Calculated properties

Ag2ClI (R-3m, rhombohedral) by PBEsol+D3(BJ) => orientationally averaged effective hole mass (harmonic average) 0.433 m_e